With AK13, we obtain for C5 Ge1 Si4 (No. 44) (remark: doubtful) a hole effective mass (harmonic mean over directions) of 0.575 mₑ.
Calculations on Al2 S1 Se1 (No. 31) with PBEsol yield a hole effective mass (harmonic mean over directions) of 0.727 mₑ, a modulus of rigidity (Hill average) of 14.24 GPa, a VRH Young's modulus of 37.03 GPa, a Poisson's ratio ν_H in the Hill approximation of 0.301 and a v_L (polycrystal) of 4.208 km s⁻¹.
With AM05, we obtain for Hg1 Mg3 O4 (No. 187) a hole effective mass (harmonic mean over directions) of 0.488 mₑ, a modulus of rigidity (Hill average) of 21.36 GPa, a VRH Young's modulus of 60.45 GPa, a c11 of 142.3 GPa and a c12 of 132.3 GPa.
With PBEsol, we obtain for Cd4PbS4Se (R3m) a hole effective mass (harmonic mean over directions) of 0.821 mₑ.
With LDA, we obtain for In1 Si1 Te3 (No. 12) a hole effective mass (harmonic mean over directions) of 0.373 mₑ.
With PBEsol, we obtain for Cs1 Sc1 Te2 (No. 160) a hole effective mass (harmonic mean over directions) of 0.330 mₑ, a modulus of rigidity (Hill average) of 18.10 GPa, a VRH Young's modulus of 45.64 GPa, a c11 of 50.83 GPa and a c12 of 19.72 GPa.
Calculations on MgCd2ZnSe4 (Cm) with r2SCAN+D3(BJ) yield a hole effective mass (harmonic mean over directions) of 0.386 mₑ and a ΔH_mix relative to Cd3ZnSe4 (Cm) and Mg3ZnSe4 (Cm) of 4.494 meV per atom.
Calculations on MgVO3 (Cmcm) with PBEsol+U (remark: doubtful) yield a hole effective mass (harmonic mean over directions) of 6.133 mₑ.